{"formula": "Ag2Si4TiZr", "sg": "P4mm", "xc": "r2SCAN", "ΔHf [eV per atom]": -0.27}
{"formula": "MgPb2SSe2", "sg": "Imm2", "xc": "r2SCAN", "ΔHf [eV per atom]": -0.91}
{"formula": "HfNbPtSe6", "sg": "P3m1", "xc": "r2SCAN", "remark": "doubtful: it includes the strain energy of another functional's geometry", "ΔHf [eV per atom]": -0.96}
{"formula": "Be3Mg2S2Se3", "sg": "R3m", "xc": "r2SCAN", "ΔHf [eV per atom]": -1.15}
{"formula": "Al4NPSb2", "sg": "Amm2", "xc": "PBEsol", "ΔHf [eV per atom]": -0.22}
{"formula": "Ge3Sn2", "sg": "Imma", "xc": "AM05", "remark": "doubtful: it includes the strain energy of another functional's geometry", "ΔHf [eV per atom]": 0.06}
{"formula": "HfMo4Se10", "sg": "P-3m1", "xc": "optB88-vdW", "remark": "doubtful: it includes the strain energy of another functional's geometry", "ΔHf [eV per atom]": -0.57}
{"formula": "LiRbSe2Zn", "sg": "I-4m2", "xc": "PBEsol+D3", "ΔHf [eV per atom]": -1.11}